DFT results

| compound | symmetry | system | functional | remark | result |
|---|---|---|---|---|---|
| Ta3W5 | P4/mmm | - | HSE06 | - | density of states within about 0.2 eV of the Fermi level 0.380 states/eV per atom |
| PdZn5 | Amm2, no. 38 | (110)-oriented surface, 3.5 Å film | PBEsol | doubtful | density of states within about 0.2 eV of the Fermi level 0.365 states/eV per atom |
| Fe3Si4 | C2/m, no. 12 | (010)-oriented surface, 3.6 Å film | HISS | - | density of states within about 0.2 eV of the Fermi level 0.217 states/eV per atom; spin polarisation near the Fermi level 48.60 %; largest spin moment on one atom 2.940 μB |
| Ga2GeBi | I-42d, no. 122 | (110)-oriented surface, 8.5 Å film | r²SCAN+SOC | - | density of states within about 0.2 eV of the Fermi level 0.121 states/eV per atom |
| LaZn4 | Cmcm | (110) surface, 15.9 Å film | PBEsol | - | density of states within about 0.2 eV of the Fermi level 0.651 states/eV per atom |
| YAg2In | - | (110)-oriented film, about 10 Å thick, with Cd for the outermost Ag | r2SCAN | - | density of states within about 0.2 eV of the Fermi level 0.377 states/eV per atom |
| ScZnIn | P-62m, no. 189 | (10-10)-oriented surface, 13.1 Å film | PBEsol | - | density of states within about 0.2 eV of the Fermi level 0.742 states/eV per atom |
| CrMo3C2N2 | P3m1, no. 156 | (11-20)-oriented surface, 7.0 Å film | r²SCAN+rVV10 | doubtful | density of states within about 0.2 eV of the Fermi level 0.476 states/eV per atom; spin polarisation near the Fermi level 1.40 %; largest spin moment on one atom 1.998 μB |
| V2CS | R-3m, no. 166 | (11-20)-oriented surface, 6.1 Å film | PBEsol | - | density of states within about 0.2 eV of the Fermi level 0.816 states/eV per atom; spin polarisation near the Fermi level 5.58 %; largest spin moment on one atom 0.639 μB |
| NbMnAs | P-62m, no. 189 | (10-10)-oriented surface, 11.1 Å film | HSE12s | not the ground state | density of states within about 0.2 eV of the Fermi level 0.387 states/eV per atom; spin polarisation near the Fermi level 14.30 %; largest spin moment on one atom 4.178 μB |
| NiCuTe | P4/nmm | - | HSE03 | - | density of states within about 0.2 eV of the Fermi level 0.354 states/eV per atom |
| Nb3S4 | P-3m1 | sheet, 2 layers | LDA | - | density of states within about 0.2 eV of the Fermi level 0.309 states/eV per atom |